Computed values

Within HSE06 hybrid DFT, NbV<sub>2</sub>SiC<sub>4</sub> in P3m1 is found to have a formation energy from the elements of 0.02 eV/atom.
Within HSEsol, ZrNbMo in Imma is found to have a calculated VBM–CBM gap of 0.00 eV.